Within rev-vdW-DF2, an ordered monolayer of the carboxylic acid C12H24O3 (R-COOH → RCOO* + H*, R = 11-hydroxyundecyl, H* on a surface anion) on clean (101) facet of anatase-phase TiO2 (2.58 molecules per nm², 1 per cell) is found to have a number of gauche bonds in the tails of 0 per cell, a mean number of bonds to the surface of 2 per molecule and a mean bond length from the molecule's O to the surface's Ti of 2.07 Å.